Calculated properties

ordered Mg<sub>0.5</sub>Cd<sub>0.5</sub>O in C2/c, no. 15
functional: r2SCAN meta-GGA
calculated band gap: 1.61 eV

Sn<sub>2</sub>ScLa<sub>2</sub> in Immm, no. 71, on the lattice of La2ScGe2
functional: HSE06 hybrid DFT
calculated band gap: 0.00 eV